When MoZrSe3Te (Pm) is calculated with r2SCAN+rVV10, the mean distance between the molybdenum site and the 6 closest atoms is 2.614 Å. When NbMo2Te6 (C2/m) is calculated with rVV10, the mean distance between the molybdenum site and the 6 closest atoms is 2.809 Å.